Simulation summary

Task: estimate the PBEsol, Reuss's bound at 300 K result for CsCl-type TlTm.
Answer: Reuss-averaged bulk modulus at 300 K (PBEsol) 61 GPa

Task: estimate the DFT (PBEsol) result for Mg2HfAl5B4 (magnesium hafnium aluminum boride) (#187).
Answer: formation energy per atom -0.24 eV atom⁻¹